At the r2SCAN level, InP (F-43m, No. 216) ((100) equi-biaxial tensile straining with free Poisson relaxation perpendicular to the plane) shows a volumetric strain under a biaxial strain of 12% of 6.9 %, a volumetric strain under a biaxial strain of 14% of 7.2 %, a volumetric strain under a biaxial strain of 16% of 7.5 %, a volumetric strain under a biaxial strain of 18% of 7.2 %, a volumetric strain under a biaxial strain of 20% of 5.7 % and a volumetric strain under a biaxial strain of 22% of 3.3 %.
At the r²SCAN+rVV10 level, a C atom (in C5H13AlO; bonded to 3 H and Al; one of 2 alike) of reacted AlMe2(OiPr) (inserted into a surface Si-O bond) on dried amorphous SiO2, with strained, exposed Si and 1.4 free OH per nm² (coverage 0.69 per nm²) (remark: one small patch, and a learned potential made the glass; the surface is metastable, as it has a lower form; other products may be lower) shows a length of the shortest carbon–hydrogen bond of 1.09 angstrom, a d<sub>max</sub>(C–H) of 1.10 angstrom, a length of the C–Al bond of 1.96 angstrom and a height along the surface normal, measured from the adsorbate-free slab's topmost heavy atom of 0.9 angstrom.
At the RPBE//rev-vdW-DF2 level, CpH adsorbed on Al/Ni-terminated NiAl(110) precovered with 6.4 Al(CH3) per nm² (A = 0.94 nm²) (remark: the same calculation in rev-vdW-DF2 missed its lab check on clean surfaces) shows an adsorption energy ΔE<sub>ads</sub> (exothermic negative) of 0.12 eV.
At the transition-state theory on rev-vdW-DF2//r²SCAN+rVV10 level, methoxo(methyl)bis(methylcyclopentadienyl)hafnium adsorbed on a full inhibitor layer of aniline (bound by aniline + OH* → C6H6N* + H2O; 4.2 per nm²), less one molecule per cell, on a-HfO<sub>2</sub> with a surface OH coverage of 6.7 per nm² (supercell area of 1.19 nm²) (remark: not checked against measurements; one patch of a glass that a learned potential made; with estimated vibrations) shows an activation energy of non-dissociative desorption at 250 °C (Arrhenius) of 0.61 eV, a log10(k<sub>des</sub>/s⁻¹) for molecular desorption at 150 °C of 11.4 and a log10(k<sub>des</sub>/s⁻¹) for molecular desorption at 250 °C of 12.9.
According to RPBE//rev-vdW-DF2, the RuF5 + AlCl2 → RuF4 + AlCl2F reaction with all species adsorbed on Al-terminated RuAl(100) has an E<sub>a</sub> relative to separately adsorbed reactants of 0.72 eV.
According to RPBE on rescaled r²SCAN geometries, an extra F atom in amorphous TaN (in one cell, at the highest saddle of the easiest endless path, with nearby atoms Ta 2.10, Ta 2.10, Ta 2.20, Ta 2.32 Å away, without zero-point energy) (remark: not checked against measurements; an unconverged hop may be higher; for H in metallic glasses such barriers are mostly above the measured ones; a learned potential made the glass) has an activation energy for permeation per atom relative to F<sub>2</sub> gas of -0.31 eV and a diffusion energy barrier of 2.59 eV.
At the ωB97M-V//ωB97X-D3(BJ) level, the gas-phase dissociation α-terpinene⁺ → C10H15⁺ (SMILES C[C](C)C1=CC=C(C)CC1) + H (parent molecule: 1-isopropyl-4-methyl-1,3-cyclohexadiene) (remark: not checked against measurements) shows a dissociation energy at 0 K of 2.10 eV.
According to rev-vdW-DF2, a supported Ir_6 cluster on 1L PtSe<sub>2</sub> (1T polytype) (prior to any reaction with the substrate) (remark: the same calculation in r2SCAN+rVV10 missed its lab check; rests on an intact structure that is metastable against reacting with the surface; the program warned about an electronic state) has an energy of the heaped or upright form less the flat-lying form of -0.37 eV.
At the HISS level, an As dangling bond (backed by one Al, one Ga and one In) with added F near the interface of Al2O3 on As-terminated In0.5Ga0.5As(001) (interface 2: In<sub>0.5</sub>Ga<sub>0.5</sub>As(001)/Al<sub>2</sub>O<sub>3</sub>, lower In<sub>0.5</sub>Ga<sub>0.5</sub>As face, As termination, 0.8 Å into In<sub>0.5</sub>Ga<sub>0.5</sub>As) (remark: one site in one model; one charge is only metastable; a lower structure may be missing; the passivant doesn't stay bonded at the defect; the defect moves or rebonds away from this site; a nearby site is lower; a lower state of another sort isn't counted; the same calculation in HSE06 missed its lab check) shows a 0/-1 CTL relative to the In<sub>0.5</sub>Ga<sub>0.5</sub>As VBM of -0.57 eV.
According to transition-state theory on r²SCAN+rVV10, H2O adsorbed on a full inhibitor layer of pyridine (bound by pyridine → C5H4N* + ½ H2; 4.7 per nm²) on bare Cu(111) (1.48 nm² cell) (remark: this method missed its lab check on layers' densities and losses) has an activation energy of non-dissociative desorption at 250 °C (Arrhenius) of 0.25 eV, a log10 A (s⁻¹), molecular desorption, 250 °C of 14.8, a log10(k<sub>des</sub>/s⁻¹) for molecular desorption at 150 °C of 11.8, a log10(k<sub>des</sub>/s⁻¹) for molecular desorption at 250 °C of 12.4, a log10(k<sub>des</sub>/s⁻¹) for molecular desorption at 350 °C of 12.8 and a log10(k<sub>des</sub>/s⁻¹) for molecular desorption at 450 °C of 13.0.
At the r²SCAN on HSE06 geometries level, Co replacing Ga in GaN (charge 0, spin 2, about Cs symmetry, nucleus: Ga with 4 N at 1.94 to 1.95 Å, 3.18 Å from the atom with the most spin, mean of 2 alike, the lower in isotropic coupling's size of 2 such) shows an e²qQ/h for ⁶⁹Ga of 1.58 MHz and a ∫(ρ↑ − ρ↓) dV over the atom's Voronoi cell of 0.006 electrons.
According to r²SCAN + SOC, BaAg<sub>5</sub> (P6/mmm, No. 191) (remark: not checked against measurements) has a Sharvin conductance per unit area through the (0001) plane of 0.671 ×10¹⁵ S/m², a Sharvin conductance per unit area through the (10-10) plane of 0.386 ×10¹⁵ S/m², a Sharvin conductance per unit area through the (11-20) plane of 0.407 ×10¹⁵ S/m², a Sharvin conductance per unit area through the (10-11) plane of 0.587 ×10¹⁵ S/m² and an average Sharvin conductance per unit area over all plane orientations of 0.509 ×10¹⁵ S/m².
According to RPBE on rescaled r²SCAN geometries, the O–O complex, with each O sitting off-centre in its own Ir vacancy, in Ir (Fm-3m, No. 225) (supercell, N<sub>sites</sub> = 108) (remark: the same calculation in r2SCAN missed its lab check on indium's pairs in Cu and Ag; may include binding to the vacancy beside O; the two sharing one site, which wasn't tried, may be lower; the interaction reaches far, so further shells and periodic images may matter) has a binding energy E<sub>b</sub> in the most energetically favorable arrangement identified (positive values indicate attraction) of 0.756 eV.
At the HSE06 on r²SCAN geometries level, an additional rhodium atom in the amorphous HfSiO<sub>4</sub> matrix (averaged over the lowest-energy site in each cell) (remark: not checked against measurements; a learned potential made the glass) shows a trap level E<sub>t</sub> − E<sub>v</sub> (3+/2+) of 1.38 eV, a trap level E<sub>t</sub> − E<sub>v</sub> (2+/+) of 2.64 eV, a trap level E<sub>t</sub> − E<sub>v</sub> (+/0) of 3.61 eV and a trap level E<sub>t</sub> − E<sub>v</sub> (0/−) of 3.93 eV.
According to r2SCAN, Au on Co's site in B20 CoSi (P213) (remark: not checked against measurements) has a lowest principal value of the force dipole tensor (positive when it dilates the crystal) of 13.7 eV, a second-largest principal component of the elastic dipole tensor (positive if the defect expands the lattice) of 13.7 eV and a highest principal component of the elastic dipole tensor, P<sub>max</sub> (positive for expansion of the host) of 17.3 eV.
At the r²SCAN + harmonic transition-state theory level, one additional Cl atom incorporated in an amorphous WN matrix (averaged over structural models, excluding tunneling) (remark: not checked against measurements; a most stable site has a host atom moved to another place, and a lower one may have been missed; the glass itself settled at a site, which makes this unsure; leaves out a cell with no converged saddle; for H in metallic glasses such barriers are mostly above the measured ones; a learned potential made the glass; may be off by several orders of magnitude) shows a log₁₀[D(25 °C)/(m²/s)] of -86.7, a log₁₀[D(100 °C)/(m²/s)] of -70.6 and a log₁₀[D(400 °C)/(m²/s)] of -42.1.